Simulation summary

r2SCAN+D3(BJ)+SOC gives P substituting for S in AgCuS (Cmcm) (1 in 8) (remark: doubtful: it includes the strain energy of another functional's geometry) a substitution energy of 0.8 eV.

PBEsol gives a Sn substitutional on Si (site 3 of 5) in Ge₂Si₅C₅ (P3m1, trigonal) (1 out of 20) a substitution energy of 0.4 eV.

optPBE-vdW gives a substitutional Bi dopant in In (I4/mmm, tetragonal) (1 out of 32) a substitution energy of 0.1 eV.

AM05 gives a Pb substitutional on Ag in Ag₃Te (Pm-3m, cubic) (1 out of 24) (remark: doubtful: it includes the strain energy of another functional's geometry) a substitution energy of 0.6 eV.